Simulation summary

ωB97M-V/C-PCM//B3LYP-D4 gives the acid attack by aqueous H$_{3}$O⁺ that hydrolyzes the Si-O bond of the Si oxynitride model cluster Si(NH$_{2}$)(OH)$_{2}$-OSiH$_{3}$ (3 additional explicit water molecules, 1 M etchant, associative mechanism) (remark: this method missed its lab check) a Gibbs free energy of the fourth transition state (Si-O bond cleavage) relative to the separated reactants at 25 °C of 15.1 kJ/mol and a Gibbs free energy change from the separated reactants to the product complex at 25 °C of 7.8 kJ/mol.